{"compound": "GaxIn1−xTaO4 (x = 0.75)", "space_group": "P2/c", "system": "random substitutional alloy", "method": "HSE06 hybrid DFT", "theoretical band gap [eV]": 5.23}
{"compound": "Sr2Cu3", "space_group": "P-3m1", "method": "r2SCAN+rVV10", "theoretical band gap [eV]": 0.00}